| formula | space group | system | theory | remark | result | measured |
|---|---|---|---|---|---|---|
| orthorhombic HgSe | No. 59 | (001) facet, 6.4 Å film | HSEsol | - | IP 5.39 eV | HgSe (F-43m): ionisation energy = 5.8 eV (photoelectric threshold) |
| orthorhombic BiIrS | No. 29 | - | MVS | - | me* 0.68 m_0 | - |
| tetragonal Pt2Si | No. 139 | substitutional Pb on the Si site, 1 in 8 | HSE06 hybrid DFT | doubtful: it includes the strain energy of another functional's geometry | ΔE_sub 3.06 eV | - |
| WMo3Se2Te6 | Cm | neutral Se-on-Te antisite (site 4 of 6), 24-atom cell, from the pure elements | BEEF-vdW | doubtful: it includes the strain energy of another functional's geometry | formation energy E_f -0.62 eV | - |
| V4InC2Sb | P-6m2 | - | optB88-vdW | - | mean density of states in a window of roughly ±0.4 eV centred on EF 0.791 states/eV per atom | - |
| Pb7S6Te | R-3m | - | DFT (PBEsol) | - | polycrystalline shear modulus in the Voigt-Reuss-Hill approximation 31.84 GPa; VRH Young's modulus 80.62 GPa; stiffness matrix element C11 98.17 GPa; stiffness matrix element C12 30.25 GPa | - |
| tetragonal Pt2RhTi3 | No. 123 | (101) facet, 10.9 Å film | r²SCAN+SOC | - | electron work function 4.39 eV | - |
| monoclinic Pb4S3 | No. 12 | - | r2SCAN meta-GGA | - | average volume per atom 27.4 Å³/atom | - |
| orthorhombic Ni4GdGe | No. 65 | - | DFT (PBEsol) | - | net magnetic moment μ 1.18 Bohr magnetons per atom | - |
| cubic TiZn2O4 | No. 227 | substitutional Li on the Zn site, 1 in 8 | r2SCAN meta-GGA | doubtful: the moment doesn't fit the electron count, so bands are partly filled on this k-mesh | calculated largest gap near EF 3.761 eV; calculated energy gap between occupied and unoccupied states 0.000 eV | undoped TiZn2O4 (cubic inverse spinel, Fd-3m): optical gap = 3.56 eV (direct Tauc plot, phase assigned within multiphase powder, diffuse reflectance Tauc plot) |
| Ni14GaAl | P4/mmm | neutral Ni vacancy (site 5 of 5), 32-atom cell | DFT (PBEsol) | - | average outward relaxation of the first-neighbor shell around the defect -0.026 Å; max. displacement of host atoms 0.074 Å | - |
| tetragonal Cr2MoZrC2 | No. 99 | - | PET-OMat-S (machine-learned potential) | - | stiffness matrix element C44 91.29 GPa; isotropic Poisson ratio (VRH) 0.271; vL (polycrystal) 7.280 km/s; transverse acoustic velocity vT in polycrystalline form 4.081 km/s; Debye temperature derived from elastic moduli 592.2 K | - |
| monoclinic GaSc4YN6 | No. 10 | neutral N vacancy (site 4 of 4), 24-atom cell, from the pure elements | r2SCAN meta-GGA | - | formation energy E_f 4.37 eV | - |
| orthorhombic Al2PdTi3 | No. 65 | - | r2SCAN meta-GGA | - | mean density of states in a window of roughly ±0.4 eV centred on EF 0.934 states/eV per atom | - |
| TaNb4Cu4Si4 | I4/m | Zn substituting for Cu, 1 in 8 | DFT (PBEsol) | - | ΔE_sub 0.28 eV | - |
| rhombohedral AlCdSbS | No. 160 | - | HISS | - | me* 0.19 m_0 | - |